Computed values

| Formula | System | Method | Remark | Result |
|---|---|---|---|---|
| Si0.5Ge0.5(100)-(2×1) surface, each dimer atom capped by one Cl | etch step (*Ge)2SiCl2 + Cl(g) → (*Ge)SiCl3 + *Ge• (Cl• breaking the Si-Ge back bond, from the Si side; once the site has reacted with 1 Cl2), site with one Si atom initially bonded to two Cl (2.03, 2.09 Å) and two Ge (2.37, 2.43 Å), 1.22 nm² surface cell | HSE06-D3(BJ)//r²SCAN+rVV10 with a ωB97M-V cluster correction | not checked against measurements; includes the strain of a crowded layer; one random arrangement of the alloy; without the halogen atom's spin-orbit coupling | adsorption energy before reaction (negative if bound) -0.11 eV |
| Ge(111):H with one H per top Ge | etch step Br2(g) → Br (on a further Ge) + Br (on the site's own Ge), with the surface's Ge-Ge and Ge-Ge (the named bond) parted (the first reaction of Br2 near the Ge-Ge back bond of (*Ge)2GeBr2; once the site has reacted with 1 HBr), 1.25 nm² supercell | RPBE//r²SCAN+rVV10 | not checked against measurements | adsorption energy before reaction (negative if bound) 0.01 eV; reaction energy (from the separated reactants to the product) 0.21 eV |
| alpha-cristobalite SiO2 (101) surface, single silanol coverage 4.9 /nm² | reaction O-ZnMe* + H → O-Zn* + CH4 (ligand's removal by a hydrogen atom; following O-H* + ZnMe2 → O-ZnMe* + CH4; the grafted Zn is bonded to one O of the surface), 1.63 nm² supercell | r²SCAN+rVV10 | not checked against measurements | adsorption energy before reaction (negative if bound) -0.03 eV; reaction energy (from the separated reactants to the separated products) -1.47 eV; reaction energy (from the separated reactants to the adsorbed products, before desorption) -1.62 eV; desorption energy of the gaseous product 0.15 eV |
| Si(100)-(2×1)-H with singly H-terminated dimer atoms | reaction Si-H* + VOCl3 → Si-VOCl2* + HCl (ligand exchange on a hydrogen-ended surface), 1.18 nm² supercell | HSE06-D3(BJ)//r²SCAN+rVV10 | not checked against measurements | adsorption energy before reaction (negative if bound) -0.53 eV; reaction energy (from the separated reactants to the separated products) 0.28 eV; reaction energy (from the separated reactants to the adsorbed products, before desorption) 0.52 eV |
| β-Si3N4(0001) surface with 6.0 NH2 groups and 6.0 NH groups per nm² | etch step (*N)ZrF3 + HCl(g) → *NH + ZrClF3(g) (HCl breaking the last Zr-N back bond; once the site has reacted with 2 HF; Zr in place of the reacting Si atom; the site also has a dative bond to *NH2), cell area 1.50 nm² | RPBE//r²SCAN+rVV10 | not checked against measurements; a lower adsorbed state, with the proton already passed, may exist | adsorption energy before reaction (negative if bound) -0.07 eV |